Simulation summary

compound; space group; case; method; remark; ΔHf [eV per atom]; experimental value
orthorhombic Ge2NbSi6Ti2Zr; C222; -; DFT-PBEsol; -; -0.61; -
monoclinic lutetium orthotantalate (LuTaO4); P2/c; -; DFT-r2SCAN; doubtful: it includes the strain energy of another functional's geometry; -3.62; -
cubic C3GeSi4; P-43m; -; vdW-DF-cx; doubtful: it includes the strain energy of another functional's geometry; 0.18; -
hexagonal Br6CsRbZn2; P-6m2; -; MS2; doubtful: it includes the strain energy of another functional's geometry; -1.34; -
triclinic GeO8SiSn2; P1; -; PBE+D3(BJ); doubtful: it includes the strain energy of another functional's geometry; -1.78; -
monoclinic AlGa3N3P3Sc2; Cm; -; MACE-MPA-0 (machine-learned potential); -; -0.80; -
monoclinic AsBe2CaP; C2/m; -; DFT-r2SCAN; doubtful: it includes the strain energy of another functional's geometry; -0.80; -
caesium silver indium chloride double perovskite; -; -; DFT (LDA); -; -1.69; -
Hf4NbC5; I4/mmm; -; PET-OMat-S (machine-learned potential); -; -0.92; -
TaTiC2; P4/mmm; -; PET-OMAD-S (machine-learned potential); -; -0.89; -
α-quartz SiO2; P3121; -; MACE-MPA-0 (machine-learned potential); -; -2.97; formation enthalpy = -911 kJ/mol (α-quartz, 298 K)
rhombohedral nickel monotelluride (NiTe); R-3m; 2D sheet, 1-layer slab; PET-OMat-S (machine-learned potential); doubtful: it includes the strain energy of another functional's geometry; -0.15; -
monoclinic Ge8S4Se3Te; Cm; -; rev-vdW-DF2; -; -0.28; -
monoclinic CdMg2O3SZn; Pm; -; DFT (LDA); -; -1.91; -
monoclinic AlB3GaN2P3; Cm; -; DFT (LDA); -; -0.38; -
monoclinic BiS3Sb; P21/m; -; DFT-r2SCAN; doubtful: it includes the strain energy of another functional's geometry; -0.33; -